When ZrTi2Fe3 (space group P4/mmm) is calculated with r2SCAN meta-GGA, the net magnetic moment μ is 0.35 μ_B/atom.
When Ca3IrIn3Ge2 (space group P-62m) is calculated with r2SCAN meta-GGA, the ε2 at 3 eV excluding the intraband (Drude) term is 13 and the ε2 at 5 eV excluding the intraband (Drude) term is 6.1.
We ran r2SCAN meta-GGA on LaYMo2Si2C (space group Cm) and found that its 5d orbital population per La atom (occupied states) is 2.2, its 4f orbital population per La atom (occupied states) is 0.2, its EF-referenced center of mass of the occupied La 4f partial DOS is -1.94 eV, its 4d orbital population per Y atom (occupied states) is 1.9, its 4d orbital population per Mo atom (occupied states) is 5.2 and its EF-referenced center of mass of the occupied Mo 4d partial DOS is -2.48 eV.
We ran r2SCAN meta-GGA on RhPd7Pt4 (space group P-3m1) and found that its mean Bader atomic volume of rhodium is 14.5 Å^3, its mean Bader atomic volume of palladium is 14.4 Å^3 and its mean Bader atomic volume of platinum is 16.1 Å^3.
We ran r2SCAN meta-GGA on K2ThGe2O6 (space group C2/m) and found that its avg. Bader charge (K) is 0.86 e, its avg. Bader charge (Th) is 2.82 e, its avg. Bader charge (Ge) is 1.80 e and its avg. Bader charge (O) is -1.36 e.
When CuMn2O5 (space group C2/c) is calculated with r2SCAN+U, the local magnetic moment on Cu is -0.65 μB and the local magnetic moment on Mn is 2.57 μB.
We ran r2SCAN meta-GGA on SrNi2 (space group C2/m) and found that its ε2 at 0.5 eV excluding the intraband (Drude) term is 64, its ε2 at 0.75 eV excluding the intraband (Drude) term is 45, its ε2 at 1 eV excluding the intraband (Drude) term is 37, its ε2 at 1.25 eV excluding the intraband (Drude) term is 25, its ε2 at 1.5 eV excluding the intraband (Drude) term is 19 and its ε2 at 2 eV excluding the intraband (Drude) term is 14.
When Ra3Cu2H8 (space group R-3m) is calculated with HSE06 hybrid DFT, the calculated band-gap energy is 2.81 eV.